Calculated properties

crystal; symmetry; case; theory; remark; result; lab value
As2GaIn2Sb; I-4m2; -; DFT-r2SCAN; -; "density 5.526 g/cm^3; mean NN distance 2.610 Å; lattice constant a 4.320 Å; c-axis length 18.39 Å; mean Sb-site bond distance (CN = 4) 2.779 Å"; -
AlGeSrZn2; I4mm; -; DFT-r2SCAN; -; "density 5.186 g/cm^3; mean NN distance 2.712 Å; lattice constant a 4.324 Å; c-axis length 10.89 Å; mean Al-site bond distance (CN = 5) 2.579 Å"; -
CaScSe2; P4/mmm; -; DFT-r2SCAN; -; "density 4.409 g/cm^3; mean NN distance 2.838 Å; lattice constant a 4.014 Å; c-axis length 5.679 Å; mean Sc-site bond distance (CN = 6) 2.839 Å"; -
GeRb2S4Zn; I-42m; -; DFT-HSE06; -; "density 3.511 g/cm^3; mean NN distance 2.500 Å; lattice constant a 8.039 Å; c-axis length 6.398 Å; mean S-site bond distance (CN = 2) 2.324 Å"; -
CaSr3S4; P4/mmm; -; DFT-r2SCAN; -; "density 3.373 g/cm^3; mean NN distance 2.933 Å; lattice constant a 4.222 Å; c-axis length 11.91 Å; mean Ca-site bond distance (CN = 6) 2.956 Å"; -
ceria (cerium dioxide); Fm-3m; under uniaxial strain of -1.5% in the [001] direction; DFT-r2SCAN; -; "density 7.179 g/cm^3; mean NN distance 2.347 Å; shortest Ce nearest-neighbour distance 2.347 Å; maximum first-shell bond length around cerium 2.347 Å; average lateral strain 0.346 %"; unstrained CeO2 (Fm-3m): density 7.132 g/cm³ (296 K)
zincblende magnesium sulfide; -; -; DFT-PBEsol; -; "density 2.077 g/cm^3; mean NN distance 2.446 Å; lattice constant a 5.649 Å; mean Mg-site bond distance (CN = 4) 2.446 Å"; "a = 5.62 Å (zincblende); MgS (cubic, Fm-3m): density 2.68 g/cm³ (298 K)"
LaTaNbAu2; I-4m2; -; DFT-r2SCAN; doubtful; density 12.24 g/cm^3; -
CdCu4Zr; F-43m; -; DFT-r2SCAN; -; "density 8.867 g/cm^3; mean NN distance 2.615 Å; lattice constant a 7.000 Å; mean Cd-site bond distance (CN = 16) 2.934 Å"; -
OPb2SnSr; P4/mmm; -; DFT-r2SCAN; -; "density 8.223 g/cm^3; mean NN distance 2.716 Å; lattice constant a 5.110 Å; c-axis length 4.924 Å; mean separation ⟨d⟩ between strontium and its 2 closest neighbors 2.462 Å; mean separation ⟨d⟩ between lead and its 2 closest neighbors 2.555 Å"; -
Sc2SeSi; R-3m; -; DFT-PBEsol; -; "density 4.136 g/cm^3; mean NN distance 2.686 Å; lattice constant a 3.783 Å; c-axis length 19.14 Å; mean Si-site bond distance (CN = 6) 2.667 Å"; -
Zr4InGa; I422; -; DFT-r2SCAN; -; "density 7.004 g/cm^3; mean NN distance 2.870 Å; lattice constant a 6.869 Å; c-axis length 5.521 Å; mean In-site bond distance (CN = 2) 2.760 Å"; -